Computed values

Si-terminated Mo5Si3(110) with an adlayer of NH (slab area 1.01 × 10⁻¹⁴ cm² per cell) was studied in rev-vdW-DF2 (remark: not checked against measurements; the surface itself rearranges; at best metastable in rev-vdW-DF2; lies above a mixture of thinner and denser layers in rev-vdW-DF2), where its mean reaction energy per adsorbate for forming the adlayer from NH3(g) and H2(g), at 17.9 nm⁻² equals 0.03 eV.